Computed values

Task: estimate the DFT (r2SCAN) result for ordered LaMg1.5Cd2.5 (Amm2).
Answer: average DOS within approximately ±0.2 eV of the Fermi level 0.610 states/eV per atom